| crystal | space group | method | result |
|---|---|---|---|
| monoclinic AgTlGeSe3 | #11 | r²SCAN+rVV10 | occupied Ge 4s band center relative to the valence band maximum -9.93 eV; Ge 4p orbital occupancy per atom 2.3; Se 4p orbital occupancy per atom 4.5; occupied Se 4p band center relative to the valence band maximum -2.79 eV |
| YBiFe6(BO3)8 | P2 | r²SCAN+U | spacing between the uppermost valence band and the next one of like spin 0.03 eV |
| rhombohedral cobalt aluminum oxide (Co5AlO8) | #166 | r²SCAN+U shifted to the HSE06 gap | ordinary index n_o at 589 nm (E ⊥ c) 2.38; refractive index along the c axis at 589 nm 2.37 |
| RbLiMgSe2 | C2/m | HSE06 | computed minimum direct energy gap 3.55 eV; computed energy gap including spin-orbit interaction 3.46 eV |